the polar Pca2₁ phase of HfO2 with 12.5 cat.% Tb and compensating vacancies on 3.12% of O sites (stress-free, one quasi-random Hf28Tb4O62 cell, uniform polarization reversal with the polar and spacer layers swapping roles) was studied in DFT (PBEsol) (remark: the same calculation in r2SCAN+rVV10 missed its lab check; real films switch at far lower fields), where its Ec,int from the path's maximum slope, forward direction equals 9.0 MV/cm and its intrinsic coercive field for backward switching, from the steepest slope of the energy path equals 2.4 MV/cm.
Within DFT (PBEsol), HfO2:(La,Nb) in the polar Pca2₁ phase, on 6.25% and 6.25% of cation sites respectively ((001) film at -2% biaxial strain, one quasi-random Hf28La2Nb2O64 cell, uniform polarization reversal with oxygen crossing the cation planes, through Pbcm) (remark: the same calculation in r2SCAN+rVV10 missed its lab check; real films switch at far lower fields) is found to have an Ec,int from the path's maximum slope, forward direction of 17.8 MV/cm and an intrinsic coercive field for backward switching, from the steepest slope of the energy path of 16.0 MV/cm.
Within DFT-LDA, wurtzite AlN with Zn on 16.7% of the cation sites and Zr on 16.7% of the cation sites ((0001) film at +3% biaxial strain, one quasi-random Al32Zn8Zr8N48 cell, uniform polarization reversal through the layered hexagonal structure) (remark: the same calculation in r2SCAN+rVV10 missed its lab check; real films switch at far lower fields) is found to have an Ec,int from the path's maximum slope, forward direction of 13.9 MV/cm and an intrinsic coercive field for backward switching, from the steepest slope of the energy path of 13.4 MV/cm.
the polar Pca2₁ phase of HfO2 with 6.25 cat.% In and compensating vacancies on 1.56% of O sites ((111) film at 0% biaxial strain, one quasi-random Hf30In2O63 cell, uniform polarization reversal with oxygen crossing the cation planes, through Pbcm) was studied in r2SCAN+rVV10 (remark: this method missed its lab check; real films switch at far lower fields), where its Ec,int from the path's maximum slope, forward direction equals 19.9 MV/cm and its intrinsic coercive field for backward switching, from the steepest slope of the energy path equals 18.9 MV/cm.
wurtzite-type AlN with strontium substituted on 4.17% and silicon on 4.17% of the cation sites (stress-free, one quasi-random Al44Sr2Si2N48 cell, uniform polarization reversal through the layered hexagonal structure) was studied in DFT (r2SCAN) (remark: the same calculation in r2SCAN+rVV10 missed its lab check; real films switch at far lower fields), where its Ec,int from the path's maximum slope, forward direction equals 36.4 MV/cm and its intrinsic coercive field for backward switching, from the steepest slope of the energy path equals 37.1 MV/cm.
Within r2SCAN+rVV10, the polar Pca2₁ phase of HfO2 with 6.25 cat.% Er and compensating vacancies on 1.56% of O sites ((001) film at +2% biaxial strain, one quasi-random Hf30Er2O63 cell, uniform polarization reversal with the polar and spacer layers swapping roles) (remark: this method missed its lab check; the path passes a structure below both polar states; probably an upper bound; real films switch at far lower fields) is found to have an Ec,int from the path's maximum slope, forward direction of 28.4 MV/cm and an intrinsic coercive field for backward switching, from the steepest slope of the energy path of 33.2 MV/cm.
polar orthorhombic (Pca21) ZrO2 with Mg on 3.12% of the cation sites, compensating vacancies on 1.56% of the O sites and uncompensated vacancies on 3.12% of the O sites (stress-free, one quasi-random Zr31MgO61 cell, uniform polarization reversal with the polar and spacer layers swapping roles) was studied in DFT (PBEsol) (remark: the same calculation in r2SCAN+rVV10 missed its lab check; real films switch at far lower fields), where its Ec,int from the path's maximum slope, forward direction equals 7.3 MV/cm and its intrinsic coercive field for backward switching, from the steepest slope of the energy path equals 3.2 MV/cm.
ZrO2:(Ba,W) in the polar Pca2₁ phase, on 6.25% and 6.25% of cation sites respectively (stress-free, one quasi-random Zr28Ba2W2O64 cell, uniform polarization reversal through the tetragonal structure) was studied in r2SCAN+rVV10 (remark: this method missed its lab check; probably an upper bound; the tetragonal structure is distorted; real films switch at far lower fields), where its Ec,int from the path's maximum slope, forward direction equals 8.1 MV/cm and its intrinsic coercive field for backward switching, from the steepest slope of the energy path equals 9.4 MV/cm.
polar orthorhombic (Pca21) HfO2 with Nd on 6.25% of the cation sites and compensating vacancies on 1.56% of the O sites ((001) film at 0% biaxial strain, one quasi-random Hf30Nd2O63 cell, uniform polarization reversal with the polar and spacer layers swapping roles) was studied in r2SCAN+rVV10 (remark: this method missed its lab check; real films switch at far lower fields), where its Ec,int from the path's maximum slope, forward direction equals 16.6 MV/cm and its intrinsic coercive field for backward switching, from the steepest slope of the energy path equals 9.0 MV/cm.
Within DFT (PBEsol), polar orthorhombic (Pca21) Hf0.5Zr0.5O2 ((101) film at -1% biaxial strain, one quasi-random Hf16Zr16O64 cell, uniform polarization reversal with oxygen crossing the cation planes, through Pbcm) (remark: the same calculation in r2SCAN+rVV10 missed its lab check; real films switch at far lower fields) is found to have an Ec,int from the path's maximum slope, forward direction of 15.5 MV/cm and an intrinsic coercive field for backward switching, from the steepest slope of the energy path of 15.6 MV/cm.
Within r2SCAN+rVV10, polar orthorhombic (Pca21) ZrO2 with La on 6.25% of the cation sites and compensating vacancies on 1.56% of the O sites ((001) film at -3% biaxial strain, one quasi-random Zr30La2O63 cell, uniform polarization reversal with the polar and spacer layers swapping roles) (remark: this method missed its lab check; real films switch at far lower fields) is found to have an Ec,int from the path's maximum slope, forward direction of 9.2 MV/cm and an intrinsic coercive field for backward switching, from the steepest slope of the energy path of 3.1 MV/cm.
polar orthorhombic (Pca21) Hf0.5Zr0.5O2 with La on 6.25% of the cation sites, compensating vacancies on 1.56% of the O sites and uncompensated vacancies on 3.12% of the O sites (stress-free, one quasi-random Hf15Zr15La2O61 cell, uniform polarization reversal with oxygen crossing the cation planes, through Pbcm) was studied in DFT-LDA (remark: the same calculation in r2SCAN+rVV10 missed its lab check; real films switch at far lower fields), where its Ec,int from the path's maximum slope, forward direction equals 17.0 MV/cm and its intrinsic coercive field for backward switching, from the steepest slope of the energy path equals 15.4 MV/cm.
Within r2SCAN+rVV10, the polar Pca2₁ phase of HfO2 with 12.5 cat.% Al and compensating vacancies on 3.12% of O sites ((001) film at -2% biaxial strain, one quasi-random Hf28Al4O62 cell, uniform polarization reversal with oxygen crossing the cation planes, through Pbcm) (remark: this method missed its lab check; a more distorted form of the stress-free polar phase is lower; real films switch at far lower fields) is found to have an Ec,int from the path's maximum slope, forward direction of 18.0 MV/cm and an intrinsic coercive field for backward switching, from the steepest slope of the energy path of 18.2 MV/cm.
Within r2SCAN+rVV10, polar o-Hf0.5Zr0.5O2 with 12.5% of the cations replaced by Ce ((111) film at -2% biaxial strain, one quasi-random Hf14Zr14Ce4O64 cell, uniform polarization reversal with oxygen crossing the cation planes, through Pbcm) (remark: this method missed its lab check; real films switch at far lower fields) is found to have an Ec,int from the path's maximum slope, forward direction of 14.3 MV/cm and an intrinsic coercive field for backward switching, from the steepest slope of the energy path of 13.3 MV/cm.
Within DFT (PBEsol), HfO2:(Sc,P) in the polar Pca2₁ phase, on 3.12% and 3.12% of cation sites respectively (stress-free, one quasi-random Hf30ScPO64 cell, uniform polarization reversal with oxygen crossing the cation planes, through Pbcm) (remark: the same calculation in r2SCAN+rVV10 missed its lab check; real films switch at far lower fields) is found to have an Ec,int from the path's maximum slope, forward direction of 31.7 MV/cm and an intrinsic coercive field for backward switching, from the steepest slope of the energy path of 34.5 MV/cm.
Within DFT-LDA, cation–anion codoped Pca2₁ Hf0.5Zr0.5O2 (Ta on 12.5% of cation sites, N on 6.25% of anion sites) (stress-free, one quasi-random Hf14Zr14Ta4O60N4 cell, uniform polarization reversal through the tetragonal structure) (remark: the same calculation in r2SCAN+rVV10 missed its lab check; the tetragonal structure is distorted; real films switch at far lower fields) is found to have an Ec,int from the path's maximum slope, forward direction of 16.3 MV/cm and an intrinsic coercive field for backward switching, from the steepest slope of the energy path of 16.1 MV/cm.
Within DFT (r2SCAN), polar orthorhombic (Pca21) ZrO2 with Si on 3.12% of the cation sites and Ti on 3.12% of the cation sites (stress-free, one quasi-random Zr30SiTiO64 cell, uniform polarization reversal with the polar and spacer layers swapping roles) (remark: the same calculation in r2SCAN+rVV10 missed its lab check; the polar phase is strongly distorted; real films switch at far lower fields) is found to have an Ec,int from the path's maximum slope, forward direction of 2.5 MV/cm and an intrinsic coercive field for backward switching, from the steepest slope of the energy path of 2.7 MV/cm.
polar orthorhombic (Pca21) HfO2 with Ce on 12.5% of the cation sites ((111) film at -2% biaxial strain, one quasi-random Hf28Ce4O64 cell, uniform polarization reversal with the polar and spacer layers swapping roles) was studied in DFT (PBEsol) (remark: the same calculation in r2SCAN+rVV10 missed its lab check; real films switch at far lower fields), where its Ec,int from the path's maximum slope, forward direction equals 9.2 MV/cm and its intrinsic coercive field for backward switching, from the steepest slope of the energy path equals 7.3 MV/cm.
Within r2SCAN+rVV10, wurtzite-type AlN with lithium substituted on 8.33% and titanium on 16.7% of the cation sites (stress-free, one quasi-random Al36Ti8Li4N48 cell, uniform polarization reversal through the layered hexagonal structure) (remark: this method missed its lab check; real films switch at far lower fields) is found to have an Ec,int from the path's maximum slope, forward direction of 13.7 MV/cm and an intrinsic coercive field for backward switching, from the steepest slope of the energy path of 15.2 MV/cm.
ZrO2:(Sr,Nb) in the polar Pca2₁ phase, on 6.25% and 12.5% of cation sites respectively (stress-free, one quasi-random Zr26Nb4Sr2O64 cell, uniform polarization reversal with oxygen crossing the cation planes, through Pbcm) was studied in DFT (r2SCAN) (remark: the same calculation in r2SCAN+rVV10 missed its lab check; real films switch at far lower fields), where its Ec,int from the path's maximum slope, forward direction equals 12.8 MV/cm and its intrinsic coercive field for backward switching, from the steepest slope of the energy path equals 16.1 MV/cm.
Within DFT (PBEsol), HfO2:(Sc,Mo) in the polar Pca2₁ phase, on 6.25% and 3.12% of cation sites respectively (stress-free, one quasi-random Hf29Sc2MoO64 cell, uniform polarization reversal with oxygen crossing the cation planes, through Pbcm) (remark: the same calculation in r2SCAN+rVV10 missed its lab check; real films switch at far lower fields) is found to have an Ec,int from the path's maximum slope, forward direction of 18.1 MV/cm and an intrinsic coercive field for backward switching, from the steepest slope of the energy path of 18.0 MV/cm.
Within DFT (PBEsol), o-HfO2 (Pca2_1) anion-doped with S on 1.56% of the anion sublattice (stress-free, Hf32O63S cell, uniform polarization reversal through the tetragonal structure) (remark: the same calculation in r2SCAN+rVV10 missed its lab check; the tetragonal structure is no minimum here, so the path may pass by others; real films switch at far lower fields) is found to have an Ec,int from the path's maximum slope, forward direction of 16.7 MV/cm and an intrinsic coercive field for backward switching, from the steepest slope of the energy path of 16.1 MV/cm.
Within r2SCAN+rVV10, w-Al0.75Sc0.25N with 6.25% Si and 2.08% compensating vacancies on the cation sublattice ((0001) film at 0% biaxial strain, one quasi-random Al32Sc12Si3N48 cell, uniform polarization reversal through the layered hexagonal structure) (remark: this method missed its lab check; real films switch at far lower fields) is found to have an Ec,int from the path's maximum slope, forward direction of 26.7 MV/cm and an intrinsic coercive field for backward switching, from the steepest slope of the energy path of 27.9 MV/cm.
polar orthorhombic (Pca21) ZrO2 with N on 3.12% of the anion sites and F on 3.12% of the anion sites (stress-free, Zr32O60N2F2 cell, uniform polarization reversal with oxygen crossing the cation planes, through Pbcm) was studied in r2SCAN+rVV10 (remark: this method missed its lab check; real films switch at far lower fields), where its Ec,int from the path's maximum slope, forward direction equals 14.3 MV/cm and its intrinsic coercive field for backward switching, from the steepest slope of the energy path equals 13.7 MV/cm.
polar orthorhombic (Pca21) HfO2 with Mg on 3.12% of the cation sites and W on 3.12% of the cation sites (stress-free, one quasi-random Hf30MgWO64 cell, uniform polarization reversal with the polar and spacer layers swapping roles) was studied in DFT (PBEsol) (remark: the same calculation in r2SCAN+rVV10 missed its lab check; real films switch at far lower fields), where its Ec,int from the path's maximum slope, forward direction equals 13.3 MV/cm and its intrinsic coercive field for backward switching, from the steepest slope of the energy path equals 13.1 MV/cm.
Hf0.5Zr0.5O2:(Sc,P) in the polar Pca2₁ phase, on 3.12% and 3.12% of cation sites respectively (stress-free, one quasi-random Hf15Zr15ScPO64 cell, uniform polarization reversal through the tetragonal structure) was studied in r2SCAN+rVV10 (remark: this method missed its lab check; the tetragonal structure is distorted; real films switch at far lower fields), where its Ec,int from the path's maximum slope, forward direction equals 49.5 MV/cm and its intrinsic coercive field for backward switching, from the steepest slope of the energy path equals 30.0 MV/cm.
polar o-ZrO2 with 6.25% of the cations replaced by Sn ((111) film at +2% biaxial strain, one quasi-random Zr30Sn2O64 cell, uniform polarization reversal with the polar and spacer layers swapping roles) was studied in DFT (PBEsol) (remark: the same calculation in r2SCAN+rVV10 missed its lab check; another path to the same state is lower; real films switch at far lower fields), where its Ec,int from the path's maximum slope, forward direction equals 11.3 MV/cm and its intrinsic coercive field for backward switching, from the steepest slope of the energy path equals 11.3 MV/cm.
wz-GaN with a cation-site In concentration of 16.7% ((0001) film at -2% biaxial strain, one quasi-random Ga40In8N48 cell, uniform polarization reversal through the layered hexagonal structure) was studied in DFT (PBEsol) (remark: the same calculation in r2SCAN+rVV10 missed its lab check; real films switch at far lower fields), where its Ec,int from the path's maximum slope, forward direction equals 49.7 MV/cm and its intrinsic coercive field for backward switching, from the steepest slope of the energy path equals 49.9 MV/cm.
polar orthorhombic (Pca21) ZrO2 with La on 6.25% of the cation sites and Ta on 6.25% of the cation sites ((001) film at 0% biaxial strain, one quasi-random Zr28La2Ta2O64 cell, uniform polarization reversal with oxygen crossing the cation planes, through Pbcm) was studied in DFT-LDA (remark: the same calculation in r2SCAN+rVV10 missed its lab check; real films switch at far lower fields), where its Ec,int from the path's maximum slope, forward direction equals 14.6 MV/cm and its intrinsic coercive field for backward switching, from the steepest slope of the energy path equals 14.6 MV/cm.
polar orthorhombic (Pca21) HfO2 with Sn on 6.25% of the cation sites ((001) film at -2% biaxial strain, one quasi-random Hf30Sn2O64 cell, uniform polarization reversal through the tetragonal structure) was studied in r2SCAN+rVV10 (remark: this method missed its lab check; real films switch at far lower fields), where its Ec,int from the path's maximum slope, forward direction equals 19.6 MV/cm and its intrinsic coercive field for backward switching, from the steepest slope of the energy path equals 21.4 MV/cm.
Within r2SCAN+rVV10, the polar Pca2₁ phase of Hf0.5Zr0.5O2 with 3.12 cat.% Ba and compensating vacancies on 1.56% of O sites ((111) film at +1% biaxial strain, one quasi-random Zr16Hf15BaO63 cell, uniform polarization reversal with the polar and spacer layers swapping roles) (remark: this method missed its lab check; another path to the same state is lower; real films switch at far lower fields) is found to have an Ec,int from the path's maximum slope, forward direction of 13.2 MV/cm and an intrinsic coercive field for backward switching, from the steepest slope of the energy path of 10.7 MV/cm.
the polar Pca2₁ phase of Hf0.5Zr0.5O2 with 12.5 cat.% Gd and compensating vacancies on 3.12% of O sites ((001) film at +2% biaxial strain, one quasi-random Hf14Zr14Gd4O62 cell, uniform polarization reversal with oxygen crossing the cation planes, through Pbcm) was studied in r2SCAN+rVV10 (remark: this method missed its lab check; real films switch at far lower fields), where its Ec,int from the path's maximum slope, forward direction equals 17.1 MV/cm and its intrinsic coercive field for backward switching, from the steepest slope of the energy path equals 27.1 MV/cm.